According to r²SCAN ΔSCF, a Ga atom (with a share of the trapped electrons; neighbours O at 1.84, 1.85 and 1.90 Å; nearest metal Ga at 2.66 Å; 1.54 Å from the defect) at an O vacancy (charge 0; the missing O was bonded to 2 Ga and 1 Zn; nearest metals Ga at 1.5 Å, Ga at 1.6 Å, Zn at 1.9 Å, Ga at 3.5 Å and Zn at 3.5 Å) in a-In–Ga–Zn–O with cation ratio In:Ga:Zn = 1:3:2 (remark: not checked against measurements; a learned potential made the glass) has a core-level Ga 2p binding-energy shift (relative to its element's mean in the defect-free film) of -0.10 eV. According to TASK on r²SCAN geometries, Si-doped anatase TiO$_{2}$ (I41/amd) with 6.25% of the Ti sites substituted (1.8×10²¹ cm⁻³) (periodic array of neutral dopants, at the undoped r2SCAN lattice, no spin-orbit coupling) (remark: the same calculation in HSE06 missed its lab check; other states lie between the host-like edges) has a calculated change in the band gap on doping (between the host-like band edges) of 0.008 eV. At the harmonic transition-state theory on r²SCAN+rVV10//rev-vdW-DF2 level, CHNH$_{2}$(ads) → CNH$_{2}$(ads) + H(ads) on RuAl(110) with mixed Al/Ru termination (remark: the same calculation in rev-vdW-DF2 missed its lab check on barriers; the slab's lower magnetic state isn't used) shows a log10 of the forward rate constant in s⁻¹ (200 °C) of 10.0, a log10 of the forward rate constant in s⁻¹ (300 °C) of 10.6, a log10 of the forward rate constant in s⁻¹ (400 °C) of 11.0 and a log10 of the backward rate constant in s⁻¹ (300 °C, per site at unit coverages) of 1.1. According to HSE06 ΔSCF, an In atom (bonded to 4 O at 2.02 to 2.14 Å and 1 F at 2.10 Å; bonded to the added F; 2.7 Å into the amorphous InGaZn4O7 from the interface) at an O vacancy with added F (charge +1; 1.0 Å into the amorphous InGaZn4O7 from the interface) in a stack of amorphous Al2O3 on amorphous InGaZn4O7 (remark: atoms' shifts narrowly missed their lab check; one small model of the interface; includes a wider rearrangement of the stack) has a core-level In 3d binding-energy shift (relative to the mean line inside the amorphous InGaZn4O7 without the defect) of 0.59 eV. According to r²SCAN-D4//ωB97X-D3(BJ), the gas-phase dissociation MnEt(CO)4 → MnEt(CO)3 + CO (remark: not checked against measurements) has a bond dissociation energy at 0 K of 1.67 eV. At the PBE0-D3(BJ)/SMD//B3LYP-D4 level, aqueous-phase scission of the silicon–oxygen bond in SiF$_{3}$-OSiH$_{3}$ (a molecular model for SiO$_{2}$) by the OH⁻ ion (2 further explicit waters, etchant at 1 mol/L, associative path) (remark: this method missed its lab check; no saddle was found, so a constrained structure stands in for it) shows a Gibbs energy of the first transition state relative to the separated reactants (Si-O forms and H transfer, 25 °C) of 33.7 kJ/mol. At the r²SCAN+rVV10 level, a gain peak (mostly the Si-H stretch of SiH bonded to three Si) in the infrared difference spectrum (after less before, reacting groups only, field normal to the surface, 20 cm-1 line width) of the step Si-H* + Hf(OMe)4 → Si-Hf(OMe)3* + MeOH on dimerized Si(100) slab (2×1 reconstruction, one terminal H per dimer atom) (1.2 nm² cell) (remark: the product may have lower forms) shows a harmonic wavenumber of 2134 cm-1. At the PBEsol level, non-crystalline Ru$_{36}$Si$_{54}$N$_{10}$ (melt-quenched) (remark: a learned potential made the glass) shows a density of states at the Fermi level of 0.27 states/(eV atom). At the optB88-vdW//rev-vdW-DF2 level, the splitting of surface-bound Si$_{3}$H$_{8}$ into surface-bound SiH$_{3}$SiH$_{2}$SiH$_{2}$ and H on the Ni/Si-terminated (111) face of NiSi already carrying 1.7 CH$_{2}$CHCH$_{2}$ adsorbates per square nanometer (1.16 nm² cell) (remark: not checked against measurements) shows a reaction energy (each species adsorbed separately) of -1.21 eV. According to r²SCAN+rVV10 on rescaled rev-vdW-DF2 geometries, a single Pd_Mo defect on a site 0.7 Å under the stepped (321) surface of Mo (remark: the same calculation in rev-vdW-DF2 missed its lab check on pure metals) has a substitution energy (Pd taken from solid Pd, Mo returned to solid Mo) of -0.13 eV and a segregation energy (from the like site 4.0 Å deep, negative if this site is favored) of -1.04 eV. At the r2SCAN level, a Zn atom (bonded to 4 O; 3.09 Å from the defect) at interstitial H (charge +1; as a hydroxyl; nearest metals Zn at 2.5 Å, Zn at 2.5 Å, Zn at 2.5 Å, Zn at 2.8 Å and Zn at 2.8 Å) in amorphous Ga-Zn oxide (Ga:Zn = 1:2) (remark: such values missed their lab check; a learned potential made the glass; the sign means little, as η is near 1) shows a quadrupole coupling C_Q of ⁶⁷Zn of 28.3 MHz and a field-gradient asymmetry η of 0.96. At the HSE06 on r²SCAN geometries level, an O atom (neighbours Ga at 1.88 Å (which has 5 O), In at 2.04 Å (5 O), In at 2.18 Å (4 O); 3.87 Å from the defect) at an O vacancy with one H 3.1 Å away (charge -1; as H on metal; the missing O was bonded to 1 In, 1 Ga and 2 Zn; the metals nearest to the vacant site are In at 1.7 Å, In at 2.1 Å, Zn at 2.2 Å, Ga at 2.7 Å and Zn at 3.2 Å) in a-In–Ga–Zn–O with cation ratio In:Ga:Zn = 1:1:2 (remark: such values missed their lab check; a learned potential made the glass; metals trap two of the electrons, and in HSE06 such forms are almost never as stable as charge +1; includes a lasting rearrangement of the glass) shows a quadrupole coupling C_Q of ¹⁷O of 3.69 MHz and a field-gradient asymmetry η of 0.55. According to HSE06+D3(BJ)//r²SCAN+rVV10, Zn/β-Si$_{3}$N$_{4}$(0001) (single adatom, clean surface) (remark: the same calculation in r2SCAN+rVV10 missed its lab check on metal adatoms; the adatom is metastable, as it's lower once it enters or rearranges the surface; it lies within the top layers, so is no ordinary adatom; the surface is metastable, as it has a lower form) has an adsorption energy from the free atom (negative if bound) of -1.744 eV. At the ωB97M-V//ωB97X-D3(BJ) level, the gas-phase ion-pair formation e⁻ + PdH(hfac) → PdH⁺ + hfac⁻ + e⁻ (hfac: hexafluoroacetylacetonato) (remark: not checked against measurements) shows a thermochemical threshold energy at 0 K of 7.25 eV. At the HSE06-D3(BJ) on r²SCAN+rVV10 geometries level, a bilayer of GaSe-type Ga2SeTe (Se-Ga-Ga-Te from the bottom) on SnSe2 sliding from AbC AccA to AbC BaaB stacking (sites lettered from the bottom, anions in capitals, strained to a common lattice) (remark: not checked against measurements) shows a change in the electrostatic potential step (vacuum above minus below) of -51.2 mV and a switchable 2D polarization (half the magnitude of the change in the vertical dipole per area) of 0.227 pC/m. According to r²SCAN+rVV10, a single Te atom adsorbed on a suspended 2H-WSe$_{2}$ monolayer (remark: not checked against measurements) has a binding energy of the free neutral atom to the sheet (positive if bound) of 0.87 eV.